Computed values

- La2Au3Sn in Pmm2, no. 25: DFT (r2SCAN) E_f -0.90 eV atom⁻¹